DFT results

* C6H6IN (space group P32): r²SCAN electronic band gap at the r2SCAN level without SOC 3.31 eV